Computed values

Within r2SCAN with half a core hole, an O atom (neighbours Zn at 1.89 Å (which has 3 O), Ga at 1.91 Å (5 O), Ga at 1.94 Å (6 O)) in amorphous oxide of Ga and Zn in the atomic ratio 5:1 (defect-free, quenched sample 6, 1 eV broadening, energy scale calibrated to ZnO's measured peak) (remark: not checked against measurements; a learned potential made the glass) is found to have a peak cross-section of the O K-edge absorption (1st of 3 peaks) of 0.91 Mb, a peak cross-section of the O K-edge absorption (2nd of 3 peaks) of 0.86 Mb and a peak cross-section of the O K-edge absorption (3rd of 3 peaks) of 1.09 Mb.
Within rev-vdW-DF2//r2SCAN+rVV10, the reaction O-GaMe2* + Me2NNH2 → O-GaMe(NHNMe2)* + CH4 (co-reactant's ligand exchange; following O-H* + GaMe3 → O-GaMe2* + CH4; the grafted Ga is bonded to one O and one OH of the surface) on α-cristobalite SiO2(101) with 4.9 single silanols per nm² (1.63 nm² cell) (remark: not checked against measurements; includes a rearrangement of the surface) is found to have an adsorption energy before reaction (negative if bound) of -1.22 eV.